## HfCp2 adsorbed on Hf/N-terminated HfN(100)
rev-vdW-DF2 results
nearest surface N distance from adsorbate Hf: 2.20 Å
shortest bond from adsorbate Hf to surface Hf: 3.29 Å
nearest surface Hf distance from adsorbate C: 2.49 Å
nearest surface Hf distance from adsorbate H: 2.21 Å
r_max(Hf–C), adsorbate-internal bonds: 2.65 Å
largest C-C bond length inside the adsorbate: 1.45 Å